Computed values

Task: estimate the HSE06, on the structure from r²SCAN+D4, of the electrons alone result for yttrium oxide bromide (No. 129).
Answer: n (HSE06) 1.944 and HSE06 birefringence 0.140

Q: What does HSE06, on the structure from HSEsol, of the electrons alone, at long wavelengths give for Ag₃Mg₈Al₃S₁₄ (No. 4)?
A: The n (HSE06) is 2.049 and the HSE06 birefringence is 0.032.